Computed values

Q: What does r2SCAN give for ScFe4Si2 in Pnnm?
A: The mass density is 5.84 g/cm³, the energy relative to competing phases is 21 meV per atom, the cohesion energy is 4.96 eV atom⁻¹ and the density of states at the Fermi level is 0.49 per eV per atom.

Task: estimate the HSE06 result for BaO6PbTe in P312.
Answer: calculated smallest valence-to-conduction band separation at the same k-point 3.52 eV, calculated band gap with SOC 3.48 eV, mass density 6.34 g/cm³ and energy relative to competing phases -32 meV per atom